At the r²SCAN molecular dynamics level, a recoiling As atom in GaAs in F-43m (bonded to 4 Ga, 144-atom cell at 0 K, kicked about 3° off [100], 52° from pointing at a bonded neighbour, on a line that passes 1.9 Å from the Ga atom 4.3 Å ahead) (remark: not checked against measurements; from the kinematics of one head-on collision with a free atom) shows a threshold Xe ion energy for any lasting displacement damage of 13.5 eV and a minimum electron kinetic energy to reach the recoil threshold for any residual lattice damage of 324 keV.